Calculated properties

r²SCAN gives Y2IrAuC in P4/mmm an elastic constant (C11) of 217 GPa, an elastic constant (C12) of 50.7 GPa, an elastic constant (C13) of 63.3 GPa, an elastic constant (C33) of 467 GPa, an elastic constant (C44) of 37.9 GPa and an elastic constant (C66) of 44.3 GPa.
r²SCAN predicts that SrLaNi2Ge4 in Amm2 has a mean Bader basin volume (Sr) of 17.8 Å³, a mean Bader basin volume (La) of 21.8 Å³, a mean Bader basin volume (Ni) of 15.1 Å³ and a mean Bader basin volume (Ge) of 21.6 Å³.
r2SCAN+rVV10 predicts that C9H10O3 in P2_1 has an elastic constant (C11) of 25.9 GPa, an elastic constant (C12) of 10.5 GPa, an elastic constant (C13) of 9.9 GPa, an elastic constant (C22) of 15.0 GPa, an elastic constant (C23) of 7.4 GPa and an elastic constant (C33) of 21.9 GPa.
r2SCAN+rVV10 gives C12H26N8O10Pt in P-1 a hole mass (at 19° from [101]) of 7.4 m_e and a hole mass (at 15° from [1−1−1]) of 14 m_e.
r²SCAN predicts that LaCo3Si2 in Imma has a mean Bader basin volume (La) of 19.2 Å³, a mean Bader basin volume (Co) of 13.4 Å³ and a mean Bader basin volume (Si) of 12.6 Å³.
r²SCAN gives YScAg2Sn2 in P3m1 a shear modulus of 43.6 GPa, a Young's modulus of 111 GPa, a Poisson ratio of 0.27, a density of 7.17 g/cm³, a hydrostatic bulk modulus of 79.2 GPa and a universal anisotropy index of 0.15.
r²SCAN gives LaTiTeO6 in P312 a bulk modulus of 135 GPa.
r2SCAN+rVV10 gives C7H6BNO2 in Fdd2 an energy above hull of 327 meV/atom, a cohesive energy of 5.28 eV/atom and a density of 1.51 g/cm³.
r²SCAN predicts that Hf2CuGa3 in Cm has an elastic constant (C44) of 102 GPa, an elastic constant (C55) of 65.4 GPa, an elastic constant (C66) of 93.4 GPa, an elastic constant (C15) of -5.7 GPa, an elastic constant (C25) of 5.8 GPa and an elastic constant (C35) of -2.8 GPa.
r²SCAN gives MnTi4S8 in C2/m a bulk modulus of 55 GPa.
r²SCAN gives YMg2Co9 in R-3m an electrons per atom (filled shells, Y 4d) of 2.5, a band centre from the Fermi level (filled shells, Y 4d) of -2.87 eV, an electrons per atom (filled shells, Co 3d) of 7.8 and a band centre from the Fermi level (filled shells, Co 3d) of -2.71 eV.
r²SCAN predicts that Sc2Zn3In3 in P-6m2 has an absorption of a small sphere in water (400 to 700 nm) of 15 μm²/μm³ and an absorption of a small sphere in water (700 to 1350 nm) of 4.3 μm²/μm³.
r2SCAN+rVV10 shifted to the HSE06 gap predicts that BaP2S6 in C2/c has a refractive index at long wavelengths of 2.28, an electronic permittivity of 5.21, a refractive index at 589 nm of 2.40, a birefringence at long wavelengths of 0.027, a birefringence at 589 nm of 0.029 and a Abbe number of 14.
r²SCAN gives LaMo2O7F in P2/c an elastic constant (C46) of -0.4 GPa.
r2SCAN + SOC gives GaSnF5 in Immm a valence spin splitting of 0.00 meV, a valence spin splitting coefficient α of 0.00 eV Å, a conduction spin splitting of 0.00 meV and a conduction spin splitting coefficient α of 0.00 eV Å.
r²SCAN gives Zr6ZnAl in P4/mmm a quadrupole coupling size (Al) of 0.292 MHz and a highest NQR line (Al) of 0.088 MHz.
r²SCAN gives Ba4Ta2WO12 in R3m a bulk over shear modulus of 1.87, a longitudinal sound speed of 5.12 km/s, a transverse sound speed of 2.86 km/s, a mean sound speed of 3.19 km/s, a Debye temperature of 391 K and a minimum lattice thermal conductivity of 1.0 W/(m K).
r2SCAN+rVV10 gives C34H30N4O12 in P-1 a mean Bader basin volume (C) of 9.5 Å³, a mean Bader basin volume (H) of 4.5 Å³, a mean Bader basin volume (O) of 18.0 Å³ and a mean Bader basin volume (N) of 14.4 Å³.
r²SCAN gives ThTeO5 in C2/c an electrons per atom (filled shells, Te 5p) of 1.2, a band centre from the valence band top (filled shells, Te 5p) of -5.39 eV, an electrons per atom (filled shells, O 2p) of 4.9 and a band centre from the valence band top (filled shells, O 2p) of -2.27 eV.
r²SCAN predicts that PdPtF6 in P2_1/c has an energy above hull of 11 meV/atom, a cohesive energy of 3.39 eV/atom, a density of 6.37 g/cm³ and a formation energy with spin-orbit coupling of -1.532 eV/atom.
r²SCAN gives Ca2Au2In3Ga in Cm an absorption of a small sphere in water (400 to 700 nm) of 13 μm²/μm³ and an absorption of a small sphere in water (700 to 1350 nm) of 5.7 μm²/μm³.
r²SCAN gives Sc3Sn in I4/mmm a sizes of spin moments (with spin-orbit coupling, Sc) of 0.22 μB and a net spin moment (with spin-orbit coupling) of 0.93 μB per formula unit.
r²SCAN gives Nb12InSb3 in Pmmm a field gradient Vzz (In) of -0.88 ×10²¹ V/m², a field gradient's asymmetry (In) of 0.92, a quadrupole coupling size (In) of 16.4 MHz and a highest NQR line (In) of 2.54 MHz.
r2SCAN+U gives ZnFeF5 in P-1 a shear modulus of 27.8 GPa, a Young's modulus of 72.3 GPa, a Poisson ratio of 0.30, a density of 4.09 g/cm³, a hydrostatic bulk modulus of 53.2 GPa and a universal anisotropy index of 3.2.